Relaxed structures from a DFT study of Bi substituting for Al at the Σ9 (221)[1-10] symmetric tilt grain boundary in fcc Al; one Bi atom per 0.48 nm² of boundary, pulled along its normal at 0 K with the lateral lattice held, 80-site bicrystal 5.6 Å across at its narrowest with boundaries 14 Å apart

They can include metastable forms, forms that only their symmetry keeps from distorting, and reference structures, such as a clean host or a free molecule. Many lattices were held, and may come from another functional. Learned potentials proposed many of the starting structures, and made any amorphous part.

A periodic cell (80 Al atoms), relaxed in PBEsol with the lattice held, which leaves a tensile stress of 7.0 GPa along z:
80
Lattice="5.6798 0 0 2.8399 8.5197 0 0 0 30.0992" pbc="T T T"
Al 4.257 5.03 0.661
Al 7.096 5.03 0.662
Al 2.838 7.389 1.418
Al 5.678 7.389 1.419
Al 1.417 1.355 1.916
Al 4.257 1.356 1.914
Al 2.837 3.672 2.799
Al 5.677 3.673 2.799
Al 4.256 6.047 3.595
Al 7.097 6.048 3.596
Al 2.836 8.482 4.176
Al 5.676 8.482 4.177
Al 1.416 2.319 4.977
Al 4.256 2.319 4.978
Al 2.835 4.685 5.747
Al 5.675 4.685 5.747
Al 4.254 7.09 6.408
Al 7.094 7.09 6.408
Al 2.834 0.943 7.13
Al 5.675 0.943 7.128
Al 1.413 3.312 7.907
Al 4.252 3.312 7.908
Al 2.833 5.683 8.632
Al 5.672 5.682 8.633
Al 4.252 8.089 9.291
Al 7.092 8.088 9.29
Al 2.832 1.936 10.057
Al 5.672 1.936 10.058
Al 4.251 4.291 10.865
Al 7.092 4.291 10.864
Al 2.831 6.725 11.443
Al 5.671 6.726 11.443
Al 1.411 0.583 12.233
Al 4.251 0.584 12.234
Al 2.831 2.896 13.131
Al 5.671 2.898 13.125
Al 4.251 5.387 13.623
Al 7.091 5.387 13.622
Al 2.832 7.748 14.371
Al 5.672 7.747 14.371
Al 1.41 3.485 15.714
Al 4.251 3.485 15.715
Al 2.83 1.125 16.465
Al 5.67 1.125 16.468
Al 4.25 7.156 16.962
Al 7.09 7.155 16.956
Al 2.829 4.841 17.85
Al 5.67 4.842 17.852
Al 1.409 2.465 18.643
Al 4.249 2.464 18.644
Al 2.831 0.031 19.224
Al 5.671 0.031 19.226
Al 4.25 6.195 20.027
Al 7.09 6.195 20.029
Al 2.831 3.829 20.797
Al 5.671 3.827 20.796
Al 1.412 1.423 21.456
Al 4.252 1.423 21.458
Al 2.833 7.571 22.178
Al 5.672 7.571 22.178
Al 4.253 5.203 22.957
Al 7.093 5.203 22.956
Al 2.833 2.831 23.68
Al 5.674 2.831 23.679
Al 1.415 0.425 24.339
Al 4.255 0.426 24.34
Al 2.836 6.579 25.108
Al 5.676 6.578 25.108
Al 1.417 4.223 25.911
Al 4.256 4.223 25.91
Al 2.836 1.788 26.491
Al 5.676 1.789 26.491
Al 4.257 7.932 27.286
Al 7.097 7.933 27.287
Al 2.836 5.617 28.176
Al 5.677 5.616 28.171
Al 1.417 3.128 28.669
Al 4.257 3.129 28.668
Al 2.836 0.77 29.425
Al 5.676 0.77 29.425

A periodic cell (80 Al atoms), relaxed in PBEsol with the lattice held, which leaves a tensile stress of 7.4 GPa along z:
80
Lattice="5.6798 0 0 2.8399 8.5197 0 0 0 30.9276" pbc="T T T"
Al 4.258 4.938 0.474
Al 7.098 4.938 0.474
Al 2.839 7.173 1.623
Al 5.679 7.172 1.623
Al 1.419 1.165 2.071
Al 4.258 1.165 2.071
Al 2.838 3.612 2.639
Al 5.678 3.612 2.639
Al 4.258 5.842 3.847
Al 7.098 5.842 3.847
Al 2.838 8.361 4.336
Al 5.677 8.361 4.337
Al 1.418 2.337 4.919
Al 4.258 2.337 4.919
Al 2.836 4.569 6.087
Al 5.676 4.569 6.087
Al 4.257 7.058 6.592
Al 7.097 7.058 6.591
Al 2.836 1.01 7.143
Al 5.676 1.01 7.142
Al 1.415 3.252 8.304
Al 4.255 3.251 8.304
Al 2.834 5.724 8.852
Al 5.674 5.724 8.852
Al 4.254 8.212 9.359
Al 7.094 8.212 9.36
Al 2.833 1.923 10.526
Al 5.673 1.923 10.527
Al 4.253 4.42 11.106
Al 7.093 4.42 11.106
Al 2.833 6.938 11.599
Al 5.673 6.938 11.599
Al 1.412 0.648 12.809
Al 4.252 0.648 12.808
Al 2.833 3.095 13.369
Al 5.673 3.095 13.369
Al 4.252 5.605 13.823
Al 7.092 5.606 13.823
Al 2.833 7.839 14.972
Al 5.673 7.839 14.973
Al 1.413 3.571 15.927
Al 4.253 3.571 15.927
Al 2.833 1.345 17.089
Al 5.673 1.345 17.091
Al 4.253 7.352 17.531
Al 7.093 7.352 17.533
Al 2.833 4.903 18.088
Al 5.673 4.902 18.088
Al 1.414 2.679 19.315
Al 4.253 2.679 19.315
Al 2.833 0.155 19.801
Al 5.674 0.155 19.801
Al 4.254 6.174 20.372
Al 7.094 6.174 20.372
Al 2.835 3.95 21.559
Al 5.675 3.95 21.557
Al 1.415 1.458 22.057
Al 4.255 1.457 22.056
Al 2.836 7.501 22.598
Al 5.676 7.501 22.598
Al 4.258 5.267 23.776
Al 7.097 5.267 23.776
Al 2.838 2.791 24.32
Al 5.678 2.791 24.319
Al 1.418 0.3 24.819
Al 4.258 0.3 24.818
Al 2.839 6.593 25.999
Al 5.679 6.593 25.999
Al 1.419 4.094 26.574
Al 4.259 4.094 26.575
Al 2.839 1.573 27.062
Al 5.679 1.573 27.062
Al 4.259 7.867 28.279
Al 7.099 7.867 28.279
Al 2.839 5.419 28.84
Al 5.679 5.42 28.841
Al 1.419 2.909 29.287
Al 4.259 2.91 29.288
Al 2.839 0.679 30.44
Al 5.679 0.679 30.44

A periodic cell (80 Al atoms), relaxed in PBEsol with the lattice held, which leaves a tensile stress of 8.0 GPa along z:
80
Lattice="5.6798 0 0 2.8399 8.5197 0 0 0 31.7561" pbc="T T T"
Al 4.256 4.818 0.374
Al 7.096 4.818 0.374
Al 2.836 6.927 1.802
Al 5.675 6.928 1.8
Al 1.417 0.966 2.151
Al 4.257 0.967 2.151
Al 2.835 3.499 2.556
Al 5.675 3.498 2.555
Al 4.253 5.612 4.084
Al 7.093 5.613 4.085
Al 2.836 8.234 4.46
Al 5.676 8.233 4.46
Al 1.414 2.329 4.889
Al 4.254 2.329 4.888
Al 2.832 4.428 6.406
Al 5.672 4.427 6.407
Al 4.255 7.014 6.761
Al 7.095 7.014 6.762
Al 2.835 1.076 7.168
Al 5.675 1.076 7.168
Al 1.414 3.175 8.688
Al 4.253 3.176 8.689
Al 2.833 5.758 9.095
Al 5.673 5.758 9.095
Al 4.256 8.345 9.45
Al 7.096 8.345 9.45
Al 2.836 1.923 10.969
Al 5.675 1.923 10.97
Al 4.253 4.539 11.396
Al 7.093 4.538 11.395
Al 2.836 7.16 11.772
Al 5.675 7.161 11.772
Al 1.415 0.754 13.303
Al 4.255 0.754 13.304
Al 2.833 3.287 13.706
Al 5.673 3.287 13.705
Al 4.254 5.844 14.055
Al 7.094 5.846 14.053
Al 2.834 7.952 15.483
Al 5.674 7.952 15.484
Al 1.414 3.693 16.25
Al 4.255 3.694 16.25
Al 2.835 1.586 17.68
Al 5.675 1.586 17.681
Al 4.254 7.547 18.028
Al 7.094 7.547 18.028
Al 2.835 5.014 18.431
Al 5.675 5.014 18.431
Al 1.418 2.9 19.963
Al 4.257 2.901 19.964
Al 2.835 0.279 20.338
Al 5.675 0.278 20.338
Al 4.257 6.182 20.765
Al 7.097 6.182 20.765
Al 2.838 4.084 22.286
Al 5.678 4.085 22.286
Al 1.415 1.497 22.64
Al 4.255 1.497 22.64
Al 2.836 7.434 23.046
Al 5.676 7.434 23.046
Al 4.257 5.335 24.568
Al 7.097 5.335 24.567
Al 2.838 2.752 24.974
Al 5.678 2.752 24.974
Al 1.415 0.165 25.327
Al 4.255 0.165 25.328
Al 2.835 6.588 26.849
Al 5.675 6.587 26.848
Al 1.417 3.971 27.275
Al 4.257 3.971 27.275
Al 2.835 1.349 27.651
Al 5.675 1.349 27.65
Al 4.256 7.755 29.182
Al 7.096 7.755 29.182
Al 2.837 5.223 29.584
Al 5.677 5.223 29.584
Al 1.417 2.664 29.934
Al 4.257 2.664 29.933
Al 2.837 0.557 31.363
Al 5.677 0.557 31.362

A periodic cell (80 Al atoms), relaxed in PBEsol with the lattice held, which leaves a tensile stress of 8.8 GPa along z:
80
Lattice="5.6798 0 0 2.8399 8.5197 0 0 0 32.5845" pbc="T T T"
Al 4.257 4.719 0.38
Al 7.096 4.721 0.381
Al 2.837 6.737 1.975
Al 5.677 6.737 1.975
Al 1.413 0.801 2.177
Al 4.253 0.801 2.177
Al 2.834 3.379 2.583
Al 5.674 3.379 2.583
Al 4.256 5.464 4.281
Al 7.096 5.464 4.282
Al 2.833 8.155 4.586
Al 5.673 8.156 4.586
Al 1.412 2.285 4.95
Al 4.253 2.285 4.951
Al 2.836 4.345 6.641
Al 5.676 4.346 6.642
Al 4.254 6.988 6.936
Al 7.094 6.989 6.937
Al 2.832 1.112 7.29
Al 5.673 1.112 7.291
Al 1.416 3.159 8.977
Al 4.256 3.159 8.976
Al 2.835 5.803 9.329
Al 5.675 5.802 9.33
Al 4.253 8.445 9.626
Al 7.092 8.447 9.626
Al 2.835 1.987 11.319
Al 5.675 1.986 11.319
Al 4.255 4.636 11.679
Al 7.095 4.637 11.68
Al 2.832 7.328 11.984
Al 5.672 7.329 11.985
Al 1.412 0.891 13.688
Al 4.252 0.891 13.687
Al 2.832 3.471 14.091
Al 5.672 3.471 14.09
Al 4.249 6.055 14.287
Al 7.089 6.054 14.289
Al 2.829 8.067 15.89
Al 5.669 8.068 15.89
Al 1.408 3.791 16.673
Al 4.248 3.789 16.674
Al 2.828 1.772 18.266
Al 5.668 1.772 18.267
Al 4.25 7.708 18.471
Al 7.09 7.708 18.471
Al 2.83 5.131 18.876
Al 5.67 5.131 18.876
Al 1.41 3.046 20.572
Al 4.25 3.046 20.572
Al 2.831 0.355 20.878
Al 5.671 0.355 20.878
Al 4.252 6.224 21.244
Al 7.092 6.225 21.244
Al 2.83 4.164 22.933
Al 5.67 4.163 22.932
Al 1.41 1.522 23.229
Al 4.25 1.523 23.228
Al 2.832 7.401 23.584
Al 5.672 7.401 23.583
Al 4.25 5.352 25.266
Al 7.089 5.353 25.266
Al 2.831 2.711 25.622
Al 5.67 2.71 25.622
Al 1.413 0.07 25.919
Al 4.253 0.07 25.918
Al 2.83 6.529 27.607
Al 5.669 6.529 27.608
Al 1.411 3.881 27.97
Al 4.251 3.88 27.972
Al 2.833 1.189 28.278
Al 5.673 1.189 28.278
Al 4.254 7.624 29.976
Al 7.093 7.625 29.976
Al 2.833 5.047 30.382
Al 5.673 5.046 30.381
Al 1.414 2.463 30.581
Al 4.254 2.463 30.583
Al 2.834 0.449 32.179
Al 5.674 0.448 32.18

A periodic cell (80 Al atoms), relaxed in PBEsol with the lattice held, which leaves a tensile stress of 8.6 GPa along z:
80
Lattice="5.6798 0 0 2.8399 8.5197 0 0 0 33.4129" pbc="T T T"
Al 1.408 0.922 1.309
Al 4.248 0.922 1.309
Al 4.249 5.053 1.279
Al 7.089 5.053 1.279
Al 2.831 7.22 2.54
Al 5.671 7.22 2.54
Al 2.826 3.025 2.837
Al 5.666 3.024 2.837
Al 4.25 5.481 4.609
Al 7.09 5.479 4.608
Al 2.828 8.212 5.19
Al 5.668 8.213 5.191
Al 1.407 2.305 5.309
Al 4.247 2.305 5.309
Al 2.831 4.348 7.006
Al 5.671 4.348 7.006
Al 4.248 6.976 7.395
Al 7.089 6.976 7.395
Al 2.829 1.221 7.746
Al 5.668 1.221 7.746
Al 1.412 3.274 9.401
Al 4.252 3.274 9.402
Al 2.833 5.889 9.774
Al 5.673 5.888 9.774
Al 1.409 0.023 10.031
Al 4.249 0.024 10.031
Al 2.832 2.068 11.746
Al 5.672 2.069 11.746
Al 4.252 4.708 12.116
Al 7.092 4.709 12.116
Al 2.831 7.454 12.374
Al 5.671 7.454 12.373
Al 1.413 1.02 14.141
Al 4.253 1.02 14.141
Al 2.832 3.605 14.565
Al 5.672 3.605 14.565
Al 4.251 6.213 14.642
Al 7.091 6.213 14.642
Al 2.833 8.155 16.319
Al 5.673 8.155 16.319
Al 1.413 3.566 17.149
Al 4.253 3.565 17.149
Al 2.832 1.554 18.684
Al 5.672 1.554 18.684
Al 4.253 7.498 18.892
Al 7.093 7.499 18.891
Al 2.834 4.952 19.314
Al 5.674 4.952 19.314
Al 1.411 2.855 20.97
Al 4.251 2.855 20.971
Al 2.834 0.173 21.277
Al 5.674 0.173 21.276
Al 4.252 6.057 21.692
Al 7.092 6.057 21.691
Al 2.831 3.999 23.322
Al 5.671 3.999 23.323
Al 1.414 1.386 23.612
Al 4.254 1.386 23.612
Al 2.834 7.323 24.006
Al 5.673 7.323 24.006
Al 4.251 5.261 25.588
Al 7.091 5.262 25.588
Al 2.831 2.529 25.983
Al 5.671 2.528 25.984
Al 4.253 8.446 26.389
Al 7.093 8.445 26.389
Al 2.829 6.398 28.042
Al 5.669 6.398 28.042
Al 1.41 3.794 28.167
Al 4.25 3.794 28.167
Al 2.833 1.088 28.806
Al 5.672 1.088 28.807
Al 4.249 7.273 30.487
Al 7.089 7.274 30.487
Al 1.415 2.933 30.846
Al 4.255 2.933 30.847
Al 2.831 0.759 32.093
Al 5.671 0.759 32.092
Al 2.832 5.181 32.052
Al 5.672 5.181 32.052

A periodic cell (80 Al atoms), relaxed in PBEsol with the lattice held, which leaves a tensile stress of 9.3 GPa along z:
80
Lattice="5.6798 0 0 2.8399 8.5197 0 0 0 34.2413" pbc="T T T"
Al 4.256 5.054 1.303
Al 7.095 5.054 1.303
Al 1.414 0.9 1.35
Al 4.254 0.901 1.351
Al 2.84 7.198 2.65
Al 5.679 7.2 2.65
Al 2.835 3.027 2.907
Al 5.675 3.028 2.908
Al 4.256 5.455 4.752
Al 7.096 5.459 4.754
Al 2.835 8.18 5.346
Al 5.674 8.18 5.346
Al 1.413 2.299 5.421
Al 4.253 2.298 5.421
Al 2.837 4.318 7.18
Al 5.677 4.318 7.181
Al 4.257 6.957 7.593
Al 7.097 6.956 7.592
Al 2.836 1.222 7.907
Al 5.676 1.223 7.908
Al 1.419 3.279 9.617
Al 4.259 3.28 9.617
Al 2.84 5.904 10.022
Al 5.68 5.904 10.02
Al 1.415 0.064 10.228
Al 4.255 0.063 10.227
Al 2.839 2.089 12.01
Al 5.679 2.089 12.009
Al 4.263 4.724 12.401
Al 7.103 4.723 12.402
Al 2.834 7.52 12.593
Al 5.674 7.52 12.593
Al 1.419 1.1 14.455
Al 4.259 1.102 14.457
Al 4.258 6.322 14.876
Al 7.097 6.324 14.877
Al 2.84 3.684 15.001
Al 5.68 3.685 15.002
Al 2.838 8.205 16.676
Al 5.678 8.205 16.676
Al 1.414 3.516 17.644
Al 4.254 3.516 17.644
Al 2.832 1.573 19.267
Al 5.672 1.573 19.266
Al 4.254 7.523 19.329
Al 7.094 7.523 19.33
Al 2.833 4.959 19.82
Al 5.673 4.959 19.82
Al 1.408 2.868 21.568
Al 4.248 2.868 21.568
Al 2.832 0.145 21.841
Al 5.672 0.145 21.841
Al 4.251 6.034 22.227
Al 7.09 6.034 22.228
Al 2.825 4.006 23.94
Al 5.665 4.006 23.94
Al 1.409 1.365 24.205
Al 4.249 1.364 24.206
Al 2.83 7.285 24.609
Al 5.67 7.284 24.609
Al 4.244 5.232 26.246
Al 7.084 5.234 26.248
Al 2.824 2.485 26.618
Al 5.664 2.485 26.618
Al 4.246 8.386 27.033
Al 7.086 8.386 27.032
Al 1.4 3.736 28.842
Al 4.24 3.737 28.842
Al 2.816 6.363 28.752
Al 5.656 6.362 28.751
Al 2.821 1.032 29.492
Al 5.661 1.036 29.49
Al 4.23 7.261 31.241
Al 7.07 7.261 31.241
Al 1.394 2.9 31.563
Al 4.234 2.9 31.563
Al 2.814 5.151 32.838
Al 5.654 5.151 32.838
Al 2.814 0.749 32.896
Al 5.654 0.75 32.896

A periodic cell (80 Al atoms), relaxed in PBEsol with the lattice held, which leaves a tensile stress of 8.2 GPa along z:
80
Lattice="5.6798 0 0 2.8399 8.5197 0 0 0 34.6555" pbc="T T T"
Al 2.114 5.101 1.379
Al 4.954 5.101 1.378
Al 2.114 0.979 1.454
Al 4.954 0.979 1.456
Al 3.534 7.246 2.638
Al 6.374 7.246 2.639
Al 3.535 3.093 2.964
Al 6.375 3.093 2.963
Al 2.118 5.488 4.7
Al 4.958 5.485 4.7
Al 3.537 8.183 5.283
Al 6.376 8.183 5.284
Al 2.117 2.267 5.427
Al 4.957 2.268 5.427
Al 3.539 4.291 7.085
Al 6.379 4.291 7.085
Al 4.957 6.919 7.468
Al 7.797 6.92 7.469
Al 0.697 1.093 7.87
Al 3.537 1.091 7.871
Al 2.118 3.158 9.426
Al 4.958 3.158 9.425
Al 3.539 5.848 9.828
Al 6.379 5.845 9.825
Al 4.955 8.477 10.209
Al 7.795 8.477 10.209
Al 0.696 1.978 11.87
Al 3.536 1.976 11.87
Al 2.119 4.582 12.013
Al 4.957 4.58 12.014
Al 3.537 7.286 12.595
Al 6.377 7.262 12.581
Al 2.121 1.177 14.338
Al 4.96 1.177 14.339
Al 2.125 5.527 14.657
Al 4.965 5.528 14.657
Al 3.546 3.284 15.856
Al 6.386 3.282 15.852
Al 3.544 7.679 15.905
Al 6.384 7.679 15.91
Al 3.549 3.418 18.716
Al 6.389 3.417 18.714
Al 3.546 7.545 18.766
Al 6.386 7.544 18.769
Al 2.13 1.268 19.967
Al 4.97 1.268 19.968
Al 2.127 5.437 20.279
Al 4.967 5.438 20.28
Al 3.547 3.007 22.04
Al 6.387 3.006 22.04
Al 2.125 0.318 22.611
Al 4.964 0.317 22.611
Al 3.547 6.231 22.749
Al 6.387 6.231 22.749
Al 2.125 4.214 24.416
Al 4.965 4.214 24.417
Al 0.706 1.582 24.8
Al 3.545 1.581 24.8
Al 4.967 7.408 25.196
Al 7.807 7.411 25.197
Al 3.545 5.344 26.756
Al 6.385 5.345 26.756
Al 2.124 2.652 27.159
Al 4.964 2.654 27.158
Al 0.707 0.023 27.539
Al 3.547 0.023 27.538
Al 4.964 6.52 29.196
Al 7.804 6.521 29.198
Al 3.543 3.916 29.344
Al 6.383 3.916 29.344
Al 2.123 1.219 29.929
Al 4.963 1.216 29.927
Al 3.543 7.35 31.662
Al 6.383 7.35 31.662
Al 3.54 2.984 31.989
Al 6.38 2.984 31.989
Al 2.12 0.838 33.247
Al 2.123 5.237 33.172
Al 4.963 5.237 33.171
Al 4.96 0.838 33.25

A periodic cell (80 Al atoms), relaxed in PBEsol with the lattice held, which leaves a tensile stress of 7.9 GPa along z:
80
Lattice="5.6798 0 0 2.8399 8.5197 0 0 0 34.4484" pbc="T T T"
Al 2.108 0.981 1.449
Al 4.948 0.981 1.448
Al 2.107 5.094 1.37
Al 4.947 5.094 1.371
Al 3.529 7.246 2.607
Al 6.368 7.246 2.607
Al 3.53 3.09 2.949
Al 6.37 3.09 2.948
Al 2.113 5.491 4.662
Al 4.953 5.493 4.663
Al 3.536 8.182 5.244
Al 6.376 8.183 5.245
Al 2.114 2.261 5.402
Al 4.954 2.261 5.402
Al 3.536 4.299 7.037
Al 6.376 4.3 7.037
Al 4.956 6.92 7.425
Al 7.796 6.92 7.425
Al 0.697 1.082 7.827
Al 3.536 1.082 7.828
Al 2.118 3.151 9.365
Al 4.958 3.15 9.365
Al 3.537 5.831 9.77
Al 6.376 5.832 9.771
Al 4.959 8.454 10.155
Al 7.799 8.454 10.155
Al 0.7 1.97 11.792
Al 3.54 1.971 11.792
Al 2.116 4.568 11.951
Al 4.956 4.568 11.951
Al 3.54 7.259 12.527
Al 6.38 7.264 12.53
Al 2.124 1.151 14.246
Al 4.964 1.151 14.246
Al 2.128 5.517 14.585
Al 4.968 5.516 14.585
Al 3.546 3.262 15.743
Al 6.386 3.262 15.743
Al 3.548 7.667 15.824
Al 6.388 7.667 15.824
Al 3.548 3.409 18.592
Al 6.388 3.409 18.593
Al 3.546 7.523 18.675
Al 6.386 7.523 18.675
Al 2.128 1.259 19.832
Al 4.968 1.26 19.832
Al 2.126 5.414 20.173
Al 4.966 5.413 20.173
Al 3.548 3.018 21.885
Al 6.388 3.02 21.884
Al 2.126 0.327 22.469
Al 4.966 0.327 22.469
Al 3.545 6.248 22.626
Al 6.385 6.249 22.626
Al 2.123 4.211 24.262
Al 4.963 4.209 24.262
Al 0.705 1.588 24.65
Al 3.545 1.59 24.649
Al 4.963 7.425 25.051
Al 7.803 7.425 25.052
Al 3.542 5.357 26.591
Al 6.382 5.357 26.591
Al 2.122 2.677 26.995
Al 4.962 2.674 26.997
Al 0.704 0.053 27.379
Al 3.544 0.053 27.379
Al 4.963 6.54 29.017
Al 7.803 6.538 29.017
Al 3.543 3.942 29.176
Al 6.381 3.942 29.175
Al 2.122 1.26 29.743
Al 4.962 1.234 29.756
Al 3.543 7.349 31.475
Al 6.382 7.349 31.474
Al 3.539 2.986 31.808
Al 6.379 2.987 31.808
Al 2.121 0.837 33.049
Al 4.961 0.837 33.047
Al 2.123 5.24 32.969
Al 4.963 5.238 32.971

A periodic cell (80 Al atoms), relaxed in RPBE with the lattice held, which leaves a tensile stress of 0.4 GPa along z:
80
Lattice="5.7459 0 0 2.8729 8.6188 0 0 0 27.9353" pbc="T T T"
Al 4.305 5.268 0.621
Al 7.178 5.268 0.621
Al 2.869 7.594 1.229
Al 5.742 7.593 1.229
Al 1.434 1.467 1.807
Al 4.307 1.467 1.806
Al 2.869 3.795 2.555
Al 5.742 3.795 2.556
Al 4.305 6.208 3.307
Al 7.178 6.208 3.308
Al 2.869 0.014 3.897
Al 5.742 0.014 3.897
Al 1.432 2.381 4.607
Al 4.304 2.381 4.608
Al 2.869 4.768 5.295
Al 5.742 4.769 5.295
Al 4.305 7.19 5.967
Al 7.178 7.189 5.967
Al 2.869 0.956 6.639
Al 5.742 0.957 6.639
Al 1.432 3.348 7.329
Al 4.305 3.348 7.33
Al 2.87 5.735 8.002
Al 5.743 5.734 8.002
Al 4.305 8.156 8.674
Al 7.178 8.155 8.674
Al 2.87 1.926 9.361
Al 5.742 1.924 9.361
Al 1.432 4.291 10.071
Al 4.306 4.292 10.072
Al 2.87 6.716 10.661
Al 5.743 6.716 10.661
Al 1.433 0.51 11.411
Al 4.306 0.51 11.412
Al 2.869 2.838 12.161
Al 5.742 2.838 12.161
Al 4.305 5.33 12.741
Al 7.178 5.33 12.741
Al 2.87 7.656 13.346
Al 5.743 7.657 13.346
Al 1.434 3.345 14.589
Al 4.306 3.345 14.589
Al 2.869 1.019 15.197
Al 5.742 1.02 15.196
Al 4.306 7.147 15.775
Al 7.178 7.146 15.774
Al 2.869 4.818 16.523
Al 5.742 4.818 16.523
Al 1.434 2.405 17.275
Al 4.307 2.405 17.275
Al 2.869 8.599 17.864
Al 5.742 8.599 17.864
Al 4.307 6.232 18.575
Al 7.18 6.232 18.575
Al 2.87 3.844 19.263
Al 5.743 3.844 19.262
Al 1.434 1.424 19.934
Al 4.307 1.423 19.933
Al 2.87 7.656 20.606
Al 5.742 7.656 20.606
Al 4.307 5.264 21.297
Al 7.18 5.265 21.297
Al 2.87 2.878 21.97
Al 5.743 2.878 21.969
Al 1.434 0.458 22.641
Al 4.307 0.458 22.641
Al 2.869 6.688 23.328
Al 5.742 6.689 23.327
Al 4.308 4.322 24.039
Al 7.18 4.322 24.039
Al 2.87 1.897 24.629
Al 5.743 1.898 24.629
Al 4.307 8.102 25.379
Al 7.18 8.102 25.379
Al 2.871 5.774 26.128
Al 5.744 5.774 26.128
Al 1.436 3.283 26.709
Al 4.309 3.283 26.708
Al 2.871 0.956 27.314
Al 5.744 0.956 27.313

A periodic cell (80 Al atoms), relaxed in RPBE with the lattice held, which leaves a tensile stress of 3.0 GPa along z:
80
Lattice="5.7459 0 0 2.8729 8.6188 0 0 0 28.7734" pbc="T T T"
Al 4.305 5.215 0.642
Al 7.178 5.215 0.642
Al 2.87 7.565 1.304
Al 5.743 7.565 1.305
Al 1.432 1.444 1.863
Al 4.305 1.445 1.862
Al 2.87 3.777 2.663
Al 5.743 3.777 2.663
Al 4.306 6.186 3.419
Al 7.179 6.185 3.419
Al 2.87 0 4.019
Al 5.743 0 4.019
Al 1.433 2.373 4.761
Al 4.305 2.373 4.761
Al 2.869 4.763 5.472
Al 5.742 4.763 5.472
Al 4.305 7.183 6.144
Al 7.178 7.183 6.144
Al 2.869 0.952 6.835
Al 5.742 0.952 6.835
Al 1.432 3.348 7.551
Al 4.305 3.347 7.551
Al 2.869 5.735 8.243
Al 5.742 5.735 8.243
Al 4.305 8.156 8.914
Al 7.178 8.156 8.914
Al 2.869 1.927 9.625
Al 5.741 1.927 9.625
Al 4.304 4.299 10.368
Al 7.176 4.299 10.368
Al 2.868 6.733 10.966
Al 5.741 6.733 10.966
Al 1.432 0.523 11.723
Al 4.305 0.523 11.723
Al 2.868 2.855 12.525
Al 5.741 2.855 12.526
Al 4.304 5.355 13.081
Al 7.177 5.355 13.081
Al 2.868 7.705 13.745
Al 5.741 7.705 13.745
Al 1.432 3.395 15.028
Al 4.304 3.394 15.028
Al 2.867 1.045 15.693
Al 5.74 1.046 15.693
Al 4.305 7.165 16.248
Al 7.178 7.165 16.247
Al 2.868 4.833 17.049
Al 5.741 4.833 17.049
Al 1.431 2.425 17.807
Al 4.304 2.425 17.807
Al 5.74 8.61 18.406
Al 8.612 8.61 18.406
Al 4.304 6.238 19.147
Al 7.177 6.237 19.148
Al 2.868 3.848 19.859
Al 5.741 3.848 19.859
Al 1.432 1.428 20.531
Al 4.305 1.428 20.531
Al 2.867 7.659 21.222
Al 5.74 7.659 21.222
Al 4.305 5.264 21.938
Al 7.178 5.264 21.938
Al 2.867 2.876 22.629
Al 5.74 2.876 22.629
Al 1.431 0.455 23.301
Al 4.304 0.456 23.301
Al 2.868 6.685 24.013
Al 5.741 6.685 24.013
Al 4.305 4.313 24.754
Al 7.178 4.313 24.754
Al 2.868 1.879 25.353
Al 5.741 1.879 25.353
Al 4.304 8.09 26.111
Al 7.177 8.09 26.112
Al 2.868 5.758 26.913
Al 5.741 5.758 26.913
Al 1.431 3.258 27.465
Al 4.304 3.258 27.466
Al 2.867 0.909 28.133
Al 5.74 0.909 28.133

A periodic cell (80 Al atoms), relaxed in RPBE with the lattice held, which leaves a tensile stress of 4.8 GPa along z:
80
Lattice="5.7459 0 0 2.8729 8.6188 0 0 0 29.6114" pbc="T T T"
Al 4.309 5.171 0.654
Al 7.182 5.171 0.653
Al 2.874 7.536 1.374
Al 5.747 7.537 1.375
Al 1.436 1.419 1.913
Al 4.309 1.42 1.911
Al 2.874 3.76 2.749
Al 5.747 3.76 2.749
Al 4.31 6.164 3.527
Al 7.183 6.164 3.527
Al 2.874 8.609 4.129
Al 5.747 8.609 4.129
Al 1.436 2.369 4.903
Al 4.309 2.369 4.903
Al 2.872 4.758 5.642
Al 5.745 4.759 5.641
Al 4.307 7.181 6.316
Al 7.181 7.181 6.316
Al 2.872 0.954 7.026
Al 5.745 0.954 7.026
Al 1.434 3.348 7.774
Al 4.307 3.348 7.774
Al 2.871 5.74 8.485
Al 5.744 5.74 8.484
Al 4.306 8.163 9.16
Al 7.179 8.163 9.16
Al 2.869 1.934 9.897
Al 5.742 1.934 9.897
Al 4.305 4.312 10.672
Al 7.177 4.313 10.671
Al 2.869 6.756 11.274
Al 5.742 6.756 11.274
Al 1.432 0.542 12.051
Al 4.305 0.542 12.051
Al 2.869 2.883 12.886
Al 5.742 2.882 12.891
Al 4.306 5.383 13.428
Al 7.179 5.383 13.428
Al 2.87 7.75 14.146
Al 5.743 7.75 14.146
Al 1.431 3.436 15.459
Al 4.303 3.436 15.459
Al 2.866 1.071 16.183
Al 5.739 1.071 16.182
Al 4.303 7.187 16.715
Al 7.176 7.189 16.717
Al 2.866 4.848 17.555
Al 5.739 4.848 17.553
Al 1.429 2.444 18.334
Al 4.302 2.445 18.334
Al 2.865 0 18.936
Al 5.738 -0.001 18.935
Al 4.303 6.24 19.708
Al 7.176 6.239 19.708
Al 2.867 3.851 20.448
Al 5.74 3.851 20.448
Al 1.432 1.429 21.122
Al 4.305 1.428 21.122
Al 2.868 7.655 21.832
Al 5.741 7.655 21.832
Al 4.306 5.262 22.581
Al 7.179 5.262 22.58
Al 2.869 2.87 23.29
Al 5.742 2.869 23.29
Al 1.433 0.447 23.965
Al 4.306 0.447 23.965
Al 2.871 6.677 24.705
Al 5.744 6.677 24.704
Al 1.435 4.297 25.476
Al 4.308 4.298 25.476
Al 2.871 1.853 26.079
Al 5.744 1.853 26.079
Al 4.309 8.069 26.859
Al 7.181 8.069 26.859
Al 2.872 5.728 27.694
Al 5.745 5.728 27.695
Al 1.436 3.228 28.23
Al 4.308 3.228 28.232
Al 2.871 0.863 28.954
Al 5.744 0.863 28.953
